{"formula": "Sn2HfBa3O9", "sg": "P4/mmm, #123", "xc": "mBJ", "electron effective mass m* [m0]": 0.32}
{"formula": "Ge3Si3N8", "sg": "Pm, #6", "case": "-1% uniaxial deformation along [001]", "xc": "PBE", "electron effective mass m* [m0]": 0.37}
{"formula": "Ge4Se3S", "sg": "P-1, #2", "xc": "r2SCAN", "electron effective mass m* [m0]": 0.24}
{"formula": "GaInAl2O6", "sg": "R3, #146", "case": "at p = 4 GPa", "xc": "BLYP+D3", "electron effective mass m* [m0]": 0.29}
{"formula": "TiZr3S8", "case": "atomically thin sheet, using the HfZr3S8 cell parameters", "xc": "PBE", "electron effective mass m* [m0]": 0.59}
{"formula": "sodium chromite (NaCrO2)", "sg": "C2/m, #12", "case": "under biaxial strain of -1.5% in the (001) plane", "xc": "PBEsol", "remark": "doubtful", "electron effective mass m* [m0]": 1.83}
{"formula": "Ge2SiN4", "sg": "P21/m", "case": "+1% biaxial strain in the (001) plane", "xc": "LDA", "electron effective mass m* [m0]": 0.35}
{"formula": "CaGe2SiS5", "sg": "Cm, #8", "xc": "rSCAN", "electron effective mass m* [m0]": 1.33}